Simulation summary

Q: What does r2SCAN+D4 give for trigonal Bi₄Sb₂Se₃ (P3̄m1, trigonal) (cell parameters taken from Bi₄As₂Se₃)?
A: The calculated direct band gap is 0.648 eV.